Computed values

* AlN(10-10) passivated with one OH group on every outermost Al and one H atom on every outermost N, band of the rock of CH3 bonded to N (the highest in wavenumber of 3 such; 3 modes per cell) at the reacting site after the step O-H* + Hf(NMe2)4 → O-Hf(NMe2)3* + HNMe2, slab model with a cell area of 0.9 nm²: PBEsol (remark: not checked against measurements; the product may have lower forms; rough, from few k-points) integrated IR absorption intensity per cell, summed over both in-plane polarisations 190 km/mol
* α-cristobalite SiO2(101) with 4.9 single silanols per nm², band of the antisymmetric Si-O stretch of O bonded to Ru and two Si (one mode per cell) at the reacting site after the step O-Ru(C5H5)* + H2O → O-Ru(OH)* + CpH (earlier: RuCp2 binds at O-H and loses Cp as CpH), 1.6 nm² cell: r2SCAN+rVV10 (remark: not checked against measurements; the product may have lower forms) absolute IR intensity A per cell (E-field perpendicular to the surface) 1.4 km/mol
* Ru(0001), with a quarter layer of O in hcp hollows (2×2), band of the antisymmetric deformation of CH3 bonded to Pt (mixed with the bend of CH bonded to two C and Pt; 6 modes per cell) at the reacting site after the step Pt(MeCp)Me3 → C9H15Pt* + H* (Pt(MeCp)Me3 dissociates at a C-H bond of the ring's methyl), 1.0 nm² cell: PBEsol (remark: not checked against measurements; the product may have lower forms) absolute IR intensity A per cell (E-field perpendicular to the surface) 5.0 km/mol
* bare (111)-oriented Rh, band of the up-and-down vibration of H bonded to three Rh (one mode per cell) at the reacting site before the step C5H5* + H* → CpH (earlier: CpH dissociates at a bond to H), slab model with a cell area of 1.0 nm²: rev-vdW-DF2 (remark: not checked against measurements) absolute IR intensity A per cell (E-field perpendicular to the surface) 0.2 km/mol
* hydroxylated α-Al2O3(0001) slab bearing 15.3 bridging OH per square nanometer of surface, band of the bend of OH bonded to two Al (the 6th highest in wavenumber of 7 such; 3 modes per cell) at the reacting site before the step O-H* + (O)2MoF4* → (O)3MoF3* + HF (earlier: MoF6 binds at O-H and loses F as HF, then the grafted group loses F as HF to another O-H), slab model with a cell area of 1.4 nm²: PBEsol (remark: not checked against measurements; less sure, as it couples to atoms that were held) absolute IR intensity A per cell (E-field perpendicular to the surface) 26 km/mol
* clean (100) face of germanium with p(2×2)-ordered buckled dimers, band of the N-C stretch of CH2 bonded to C and N (2 modes per cell) at the reacting site after the step Hf(NEtMe)4 → Hf(NEtMe)3* + NEtMe*, slab model with a cell area of 1.3 nm²: r2SCAN+rVV10 (remark: not checked against measurements; the product may have lower forms) absolute IR intensity A per cell (E-field perpendicular to the surface) 5.4 km/mol
* β-Si3N4(0001) with surface densities of 6.0 nm⁻² for NH2 and 6.0 nm⁻² for NH, band of the scissor of BH2 bonded to B and N (2 modes per cell) at the reacting site after the step N-H* + B2H6 → N-B2H5* + H2, slab model with a cell area of 1.5 nm²: rev-vdW-DF2 (remark: not checked against measurements; the product may have lower forms) absolute IR intensity A per cell (E-field perpendicular to the surface) 6.8 km/mol
* (OH + H)/Si(100)-(2×1) with one pair on every dimer and all pairs oriented alike along the row, band of the Si-O stretch of OH bonded to Si (mixed with the motion of the slab's own bonds; 4 modes per cell), slab model with a cell area of 1.2 nm²: r2SCAN+rVV10 (remark: not checked against measurements) absolute IR intensity A per cell (E-field perpendicular to the surface) 260 km/mol
* amorphous InGaZnO4 with 6.9 OH per nm², band of the O-H stretch of weakly hydrogen-bonded OH bonded to two Zn (one mode per cell) at the reacting site after the step O-H* + SiH3(NiPr2) → O-SiH3* + HNiPr2, 1.2 nm² cell: r2SCAN+rVV10 (remark: not checked against measurements; one small patch, and a learned potential made the glass; the product may have lower forms) absolute IR intensity A per cell (E-field perpendicular to the surface) 18 km/mol
* bare monoclinic HfO2(-111), band of the antisymmetric N-C stretch of CH3 bonded to N (mixed with the rock of CH3 bonded to N; the higher in wavenumber of 2 such; one mode per cell) at the reacting site after the step SiMe2(NMe2)2 → SiMe2(NMe2)* + NMe2*, 1.3 nm² cell: PBEsol (remark: not checked against measurements; the product may have lower forms; rough, from few k-points) integrated IR absorption intensity per cell, summed over both in-plane polarisations 74 km/mol
* bare Mo(110), band of the C-O stretch of O bonded to C and two Mo (the lower in wavenumber of 2 such; one mode per cell) at the reacting site after the step CoCp(CO)2 → Co(C5H5)(CO)* + CO*, 1.1 nm² cell: r2SCAN+rVV10 (remark: not checked against measurements; the product may have lower forms) absolute IR intensity A per cell (E-field perpendicular to the surface) 3.3 km/mol
* bare (110)-oriented W, band of the bend of CH bonded to two C and two W (mixed with the bend of CH bonded to two C and W; C-C stretch of CH bonded to two C and W; the 2nd highest in wavenumber of 5 such; one mode per cell) at the reacting site after the step RuCp2 → Ru(C5H5)* + C5H5*, slab model with a cell area of 1.1 nm²: rev-vdW-DF2 (remark: not checked against measurements; the product may have lower forms) absolute IR intensity A per cell (E-field perpendicular to the surface) 0.3 km/mol